{"formula": "Rh", "sg": "#225", "case": "in shear on (110) along [1-10], other stresses relaxed", "xc": "r2SCAN meta-GGA", "linear-elastic shear modulus [GPa]": 127}
{"formula": "Y_Ti substitutional defect in amorphous Ti42Si8N50", "case": "mean over sites", "xc": "PBEsol on r2SCAN geometries", "remark": "not checked against measurements; a learned potential made the glass", "E_f of the substitutional defect relative to bulk Y and bulk Ti [eV]": 0.30}
{"formula": "isolated slab of 6 cation layers cleaved from bulk brookite TiO2 parallel to (010)", "case": "indexed on a 9.2 × 5.4 × 5.1 Å cell, with 5 H2O taken up on each face per 47 Å² cell", "xc": "r2SCAN on r2SCAN+rVV10 geometries", "remark": "not checked against measurements; some molecules are loosely bound and turn easily; sensitive to the arrangement of H", "size of the vacuum-level shift from one face to the other [eV]": 0.00}
{"formula": "N_Si–H complex near the Si(001)/Si3N4 interface", "case": "4.3 Å into the Si from interface 1", "xc": "HSE06 hybrid DFT", "remark": "one site in one model; the passivant doesn't stay bonded at the defect; not checked against measurements", "passivation reaction energy referenced to molecular H2 (E_F at Si mid-gap, negative = exothermic) [eV]": -0.15}
{"formula": "BN", "sg": "F-43m", "case": "Be on B's site next to Be on B's site, charge -1, spin 1/2, about C2v symmetry, nucleus: N with 2 B at 1.49 Å and 2 Be at 1.69 to 1.70 Å, with the most spin", "xc": "DD-PBE0 on HSE06 geometries", "isotropic part of the nitrogen-14 hyperfine tensor [MHz]": 13.2, "axial part b of the ¹⁴N hyperfine interaction (A∥ = a_iso + 2b) [MHz]": 23.3, "¹⁴N NQCC [MHz]": 2.63, "integrated spin magnetization in the atom's Voronoi volume [electrons]": 0.408}
{"formula": "reaction MoCp(CO)2(NO)(g) + 1/12 N2H4(g) → Mo(s) + 5/6 CpH(g) + 17/6 CO(g) + 7/12 N2(g) + 1/6 H2O(g)", "xc": "optB88-vdW//rev-vdW-DF2", "remark": "this method missed its lab check, putting depositions too far uphill", "electronic reaction energy ΔE_r [eV]": 1.76, "reaction free energy at 200 °C with each gas at 1 bar [eV]": -0.83, "reaction free energy at 300 °C with each gas at 1 bar [eV]": -1.32, "reaction free energy at 400 °C with each gas at 1 bar [eV]": -1.80}
{"formula": "bixbyite Y2O3", "case": "substitutional Fe impurity at the Y site (Fe_Y), charge +1, spin 2, on the Y site with 6 O at a mean 2.28 Å, about Ci symmetry, nucleus: Fe with 6 O at 1.94 to 2.26 Å, part of the defect and with the most spin", "xc": "HSE06 hybrid DFT", "integrated spin magnetization in the atom's Voronoi volume [electrons]": 3.764, "integrated s spin density inside the atomic PAW sphere [electrons]": 0.027, "spin-up minus spin-down p occupation in the atom's PAW sphere [electrons]": 0.025, "atomic d spin population ρ_d (PAW sphere) [electrons]": 3.677}
{"formula": "gaseous Ta(NtBu)F2", "case": "name: (tert-butylimido)difluorotantalum", "xc": "G0W0@ωB97X-D3(BJ)//ωB97X-D3(BJ)", "remark": "not checked against measurements", "ionisation energy of occupied level 19, counted from the highest, degenerate levels grouped [eV]": 26.7, "ionisation energy of occupied level 20, counted from the highest, degenerate levels grouped [eV]": 35.5, "ionisation energy of occupied level 21, counted from the highest, degenerate levels grouped [eV]": 36.2}
{"formula": "N vacancy in the vicinity of the a-Si3N4/a-Al2O3 interface", "case": "4.1 Å into the amorphous Si3N4 from interface 2, at a site bonded to 2 Si", "xc": "HSE06 hybrid DFT", "remark": "one site in one model; this method missed its lab check", "isotropic 29Si hyperfine parameter at the most spin-polarized atom in charge state 0 [MHz]": -518.3}
{"formula": "dissociation of adsorbed CH3CH2I into adsorbed CH3CHI and H on CO-precovered Ir(111) (7.8 CO per nm²)", "case": "1.03 nm² cell", "xc": "r2SCAN+rVV10//rev-vdW-DF2", "remark": "the same calculation in rev-vdW-DF2 missed its lab check on clean surfaces' barriers; the layer rearranges into a higher form than its reference, and a lower one may exist; an adsorbed state may be short-lived; the barrier may be too high, as the path starts above the reactants' lowest state", "reverse barrier referenced to the products adsorbed separately [eV]": 1.25}
{"formula": "Zn2SnO4 (P4122) with 25% of the Sn sites occupied by Sb (3.1×10²¹ cm⁻³)", "case": "periodic array of neutral dopants, at the undoped r2SCAN lattice, no spin-orbit coupling", "xc": "LAK on r2SCAN geometries", "remark": "not checked against measurements", "n/N_D": 1}
{"formula": "subsurface interstitial S under the Ta(110) surface", "case": "1.6 S atoms/nm², most stable site 2.15 to 4.3 Å deep", "xc": "r2SCAN+rVV10 on rescaled rev-vdW-DF2 geometries", "remark": "the same calculation in rev-vdW-DF2 missed its lab check on pure metals", "absorption energy (μ_S = E(H2S) − E(H2), gas-phase references, exothermic negative) [eV]": -0.21, "energy relative to the adsorbed state S* [eV]": 3.47}